Computed values

compound; symmetry; system; method; remark; ΔE_sub [eV]
Sc5InN6; Cmmm; Mn substituting for Sc (Mn_Sc) (site 1 of 3), 1 in 10; PET-OMat-S (machine-learned potential); -; 4.0
Cs3RbF4; Pm-3m; K substituting for Rb, 1 in 4; optB88-vdW; doubtful: it includes the strain energy of another functional's geometry; 0.1
Hf2CN; P-1; Ta substituting for Hf (next to 2 C and 4 N), 1 in 16; LDA; doubtful: it includes the strain energy of another functional's geometry; 1.4
Mg7Ti; P-6m2; Li substituting for Mg (Li_Mg) (site 1 of 3), 1 in 21; MACE-MPA-0 (machine-learned potential); -; 0.1
LiC; Immm; Ca substituting for Li, under -1% of biaxial strain in the (001) plane, 1 in 32; WC; doubtful: it includes the strain energy of another functional's geometry; 0.8
WMoS2Te2; P3m1; Nb substituting for W, 1 in 4; PBE; doubtful: it includes the strain energy of another functional's geometry; -1.2
sulvanite-type Cu3TaS4; -; Sb substituting for S (Sb_S), 1 in 16; PBE; -; 2.3
GeSi7; R3m; P substituting for Ge, 1 in 4; LDA; -; 0.1
Ga3NPAs; P3m1; Se substituting for P (Se_P), 1 in 4; PBE; -; -0.1
chalcopyrite LiGaTe2; I-42d; Cd substituting for Ga (Cd_Ga), 1 in 10; SevenNet-0 (machine-learned potential); -; 0.2
CuAl; P-6m2; Li substituting for Cu (Li_Cu), 1 in 18; PBE; -; -0.1
TaMoS4; P-6m2; Re substituting for Mo, 1 in 4; PET-OMat-S (machine-learned potential); doubtful: it includes the strain energy of another functional's geometry; 1.4
chalcopyrite ZnGeAs2; I-42d; Se substituting for As (Se_As), under +3% of biaxial strain in the (001) plane, 1 in 16; PBE; doubtful: it includes the strain energy of another functional's geometry; 0.1
CSi3; Pm; Al substituting for Si (Al_Si) (site 9 of 9), 1 in 18; PBEsol; -; -0.6
ordered MgGe0.5Si0.5N2; P2_1; Sb substituting for Si (Sb_Si), 1 in 4; PBEsol+D3; doubtful: it includes the strain energy of another functional's geometry; 6.4
PdNiGeSi; P21; Pt substituting for Ni, 1 in 8; PET-OMat-S (machine-learned potential); -; -0.3
CsCl-type ScAl; -; Ti substituting for Sc (Ti_Sc), 1 in 16; r²SCAN; -; 0.6
ordered CdSe0.5Te0.5; P-4m2; P substituting for Te (P_Te), under -2.4% of biaxial strain in the (001) plane, 1 in 8; PET-OMat-S (machine-learned potential); -; 1.0
Zr4RuPt3Si4; Pm; Bi substituting for Si (site 2 of 4), 1 in 8; MACE-MPA-0 (machine-learned potential); -; 2.6
HfSiTe; -; Br substituting for Te (Br_Te) in a sheet, under +0.5% of biaxial strain in its plane, 1 in 8; PBEsol; doubtful; -0.5
potarite (PdHg); P4/mmm; Cd substituting for Hg (Cd_Hg), 1 in 16; PET-OMAD-S (machine-learned potential); -; -0.4
Al6AsP2Sb3; Cm; Sn substituting for As (Sn_As), 1 in 4; PBE; doubtful; 1.5
ordered MoSeTe0.25S0.75; Cm; As substituting for Se (As_Se) (site 1 of 4), 1 in 8; LDA; doubtful: it includes the strain energy of another functional's geometry; 1.5
BaSrZrGeO6; F-43m; K substituting for Ba (K_Ba), 1 in 4; LDA; doubtful: it includes the strain energy of another functional's geometry; 4.2